DFT results

Task: estimate the HSE06 result for a nanosheet of ordered W0.5Mo0.5O3 (remark: doubtful).
Answer: electron affinity 8.62 eV

Q: What does PBE+D3(BJ) give for a sheet of InTe?
A: The electron affinity is 3.50 eV.

Q: What does PBEsol give for a nanosheet of GeGaSbTe4 (under an in-plane biaxial strain of +3.6%) (remark: doubtful)?
A: The electron affinity is 4.42 eV.

Task: estimate the HSE06 result for a nanosheet of AuI.
Answer: electron affinity 2.61 eV